crystal & space group & system & method & computed smallest direct gap [eV] \\
\hline
monoclinic Sr$_2$H$_4$SeS$_3$ & Cm, #8 & uniaxially strained by -3% along [001], zero transverse strain & evGW0@PBEsol & 5.467 \\